First-principles data

Within PBEsol, AgInGeS4 (I-4) is found to have a Voigt–Reuss–Hill shear modulus of 14.77 GPa, a modulus of elasticity (Hill average) of 38.59 GPa, an elastic stiffness constant C11 of 46.62 GPa, an elastic stiffness constant C12 of 19.42 GPa, an elastic stiffness constant C13 of 30.62 GPa and an elastic stiffness constant C33 of 47.62 GPa. Within r2SCAN-L, Zr4AgAl3 (I4/mmm, tetragonal) is found to have a ΔH_f of -0.35 eV/atom.